DFT results

According to r²SCAN on HSE06 geometries, N on O's site next to S on O's site in wurtzite ZnO (space group P63mc) (charge 0, spin 1/2, about Cs symmetry, nucleus: Zn with 3 O at 1.96 to 1.99 Å and 1 N at 1.97 Å, 1.97 Å from the atom with the most spin, mean of 2 alike) has a zinc-67 nuclear quadrupole coupling constant (NQCC) of 6.20 MHz and a spin-up minus spin-down electron count in the atom's Voronoi cell of 0.032 electrons.